DFT results

Crystal, Space group, System, Theory, Relative enthalpy ΔH vs. the I4̄m2 polymorph [meV atom⁻¹]
cubic SnGe, F4̄3m, pressure: 4 GPa, PET-OMat-S (machine-learned potential), 15.56